formula, system, theory, remark, result
amorphous In-Ga-Zn oxide (In:Ga:Zn = 5:1:6), "O atom (bonded to 1 In, 1 Ga and 1 Zn; 1.85 Å from the defect) at interstitial H (charge +1; as a hydroxyl; nearest metals Ga at 2.6 Å, In at 2.7 Å, In at 2.8 Å, In at 2.9 Å and Zn at 3.3 Å)", LAK on r²SCAN geometries, such values missed their lab check; a learned potential made the glass, ¹⁷O quadrupolar coupling constant C_Q 3.11 MHz
amorphous InZnO_x (In/Zn = 1/5), "O atom (bonded to 4 Zn at 1.92 to 1.99 Å), defect-free, quenched sample 4", r²SCAN, such values missed their lab check; a learned potential made the glass, ¹⁷O quadrupolar coupling constant C_Q 2.51 MHz; η (EFG) 0.12
amorphous InZnO_x (In/Zn = 2/1), "O atom (bonded to 4 In; 3.89 Å from the defect) at an O vacancy holding one H (charge +1; as H on metal; the missing O was bonded to 4 In; nearest metals In at 2.1 Å, In at 2.2 Å, In at 2.4 Å, In at 2.8 Å and Zn at 3.7 Å)", HSE06 on r²SCAN geometries, such values missed their lab check; a learned potential made the glass; the structure isn't a minimum in HSE06, ¹⁷O quadrupolar coupling constant C_Q 3.30 MHz
a-InGaZnO (In:Ga:Zn = 2:1:2), "O atom (bonded to 3 In; 2.85 Å from the defect) at an O vacancy holding one H (charge -1; as H on metal; the missing O was bonded to 3 In and 1 Ga; nearest metals Ga at 1.8 Å, In at 2.2 Å, In at 2.4 Å, In at 2.5 Å and Ga at 3.4 Å)", HSE06 on r²SCAN geometries, "such values missed their lab check; a learned potential made the glass; it may ionize in a larger cell; metals trap two of the electrons, and in HSE06 such forms are almost never as stable as charge +1; the sign means little, as η is near 1", ¹⁷O quadrupolar coupling constant C_Q 2.23 MHz
a-InGaZnO (In:Ga:Zn = 1:3:2), "O atom (bonded to 2 Ga and 1 Zn; 2.94 Å from the defect) at an O vacancy (charge +2; the missing O was bonded to 1 In and 2 Ga; nearest metals In at 2.2 Å, Ga at 2.4 Å, Ga at 2.8 Å, Ga at 2.9 Å and Zn at 3.0 Å)", LAK on r²SCAN geometries, such values missed their lab check; a learned potential made the glass, ¹⁷O quadrupolar coupling constant C_Q 4.99 MHz
In2O3 (amorphous), "O atom (bonded to 3 In; 3.39 Å from the defect) at interstitial H (charge -1; as H on metal; nearest metals In at 1.7 Å, In at 2.2 Å, In at 2.6 Å, In at 2.8 Å and In at 2.9 Å)", LAK on r²SCAN geometries, such values missed their lab check; a learned potential made the glass; usually not the lowest form at this charge, ¹⁷O quadrupolar coupling constant C_Q 6.09 MHz
a-InGaZnO (In:Ga:Zn = 4:2:3), "O atom (bonded to 4 In; 3.99 Å from the defect) at an O vacancy with one H 2.2 Å away (charge -1; as H on metal; the missing O was bonded to 1 In, 1 Ga and 2 Zn; the metals nearest to the vacant site are Zn at 1.4 Å, Ga at 1.5 Å, Zn at 2.0 Å, In at 2.4 Å and Zn at 3.4 Å)", LAK on r²SCAN geometries, "such values missed their lab check; a learned potential made the glass; it may ionize in a larger cell; metals trap two of the electrons, and in HSE06 such forms are almost never as stable as charge +1", ¹⁷O quadrupolar coupling constant C_Q 2.02 MHz
amorphous GaZnO_x (Ga/Zn = 1/1), "O atom (bonded to 1 Ga and 3 Zn at 1.91 to 2.02 Å), defect-free, quenched sample 8", r²SCAN, such values missed their lab check; a learned potential made the glass, ¹⁷O quadrupolar coupling constant C_Q -2.50 MHz; η (EFG) 0.72
amorphous In-Ga-Zn oxide (In:Ga:Zn = 3:2:1), "O atom (bonded to 3 In and 1 Ga; 3.52 Å from the defect) at an O vacancy (charge 0; the missing O was bonded to 3 In; nearest metals In at 1.9 Å, In at 1.9 Å, In at 2.5 Å, In at 3.0 Å and Ga at 3.4 Å)", r²SCAN, such values missed their lab check; a learned potential made the glass, ¹⁷O quadrupolar coupling constant C_Q -2.27 MHz; η (EFG) 0.68
amorphous GaZnO_x (Ga/Zn = 5/1), "O atom (bonded to 2 Ga and 1 Zn; 2.73 Å from the defect) at an O vacancy (charge 0; the missing O was bonded to 2 Ga and 1 Zn; nearest metals Zn at 1.6 Å, Ga at 1.7 Å, Ga at 1.7 Å, Ga at 3.2 Å and Ga at 3.7 Å)", LAK on r²SCAN geometries, such values missed their lab check; a learned potential made the glass, ¹⁷O quadrupolar coupling constant C_Q 5.01 MHz
a-InGaZnO (In:Ga:Zn = 1:3:6), "O atom (bonded to 1 In, 1 Ga and 1 Zn; 1.71 Å from the defect) at an O vacancy holding two H (charge +2; as one H on metal and a hydroxyl; the missing O was bonded to 4 Zn; nearest metals Zn at 1.8 Å, Zn at 2.1 Å, Zn at 2.7 Å, Zn at 2.9 Å and Ga at 3.5 Å)", r²SCAN, such values missed their lab check; a learned potential made the glass, ¹⁷O quadrupolar coupling constant C_Q 3.26 MHz; η (EFG) 0.09
amorphous In-Ga-Zn oxide (In:Ga:Zn = 2:3:1), "O atom (bonded to 1 Ga and 3 Zn; 3.30 Å from the defect) at an O vacancy holding one H (charge -1; as H on metal; the missing O was bonded to 1 In, 2 Ga and 1 Zn; nearest metals Zn at 1.6 Å, Ga at 2.0 Å, Ga at 2.1 Å, In at 2.5 Å and Ga at 2.9 Å)", HSE06 on r²SCAN geometries, "such values missed their lab check; a learned potential made the glass; it may ionize in a larger cell; metals trap two of the electrons, and in HSE06 such forms are almost never as stable as charge +1", ¹⁷O quadrupolar coupling constant C_Q -2.98 MHz
amorphous InZnO_x (In/Zn = 5/1), "O atom (neighbours Zn at 2.00 Å (which has 5 O), Zn at 2.02 Å (4 O), Zn at 2.16 Å (5 O), In at 2.18 Å (5 O); 2.75 Å from the defect) at an O vacancy (charge 0; the missing O was bonded to 3 In; nearest metals In at 1.8 Å, In at 1.9 Å, In at 2.2 Å, Zn at 3.4 Å and Zn at 3.5 Å)", HSE06 on r²SCAN geometries, "such values missed their lab check; a learned potential made the glass; it may ionize in a larger cell; includes a lasting rearrangement of the glass; the sign means little, as η is near 1", ¹⁷O quadrupolar coupling constant C_Q -2.27 MHz; η (EFG) 0.84
a-InGaZnO (In:Ga:Zn = 5:1:3), "O atom (bonded to 3 In and 1 Zn at 1.98 to 2.28 Å), defect-free, quenched sample 5", r²SCAN, such values missed their lab check; a learned potential made the glass, ¹⁷O quadrupolar coupling constant C_Q -1.21 MHz; η (EFG) 0.82
amorphous InGaO_x (In/Ga = 1/2), "O atom (bonded to 1 In and 3 Ga; 2.41 Å from the defect) at interstitial H (charge +1; as a hydroxyl; nearest metals Ga at 2.4 Å, Ga at 2.5 Å, In at 2.5 Å, Ga at 2.6 Å and In at 2.8 Å)", HSE06 on r²SCAN geometries, such values missed their lab check; a learned potential made the glass, ¹⁷O quadrupolar coupling constant C_Q 2.71 MHz
amorphous Ga2O3, "O atom (bonded to 3 Ga; 2.97 Å from the defect) at an O vacancy (charge +2; the missing O was bonded to 3 Ga; nearest metals Ga at 2.0 Å, Ga at 2.2 Å, Ga at 2.6 Å, Ga at 3.1 Å and Ga at 3.4 Å)", HSE06 on r²SCAN geometries, such values missed their lab check; a learned potential made the glass, ¹⁷O quadrupolar coupling constant C_Q 4.65 MHz